Simulation summary

* rhombohedral AuCuBr6 (R-3): PBEsol shear modulus (Hill average) 8.21 GPa, Young's modulus (Hill average) 21.77 GPa, elastic constant C11 28.35 GPa, elastic constant C12 9.54 GPa, elastic constant C13 22.03 GPa, elastic constant C33 44.11 GPa
* trigonal CoNiCu (P3m1): MACE-MPA-0 (machine-learned potential) shear modulus (Hill average) 80.07 GPa, Young's modulus (Hill average) 208.0 GPa, elastic constant C11 303.9 GPa, elastic constant C12 122.9 GPa, elastic constant C13 90.80 GPa, elastic constant C33 333.2 GPa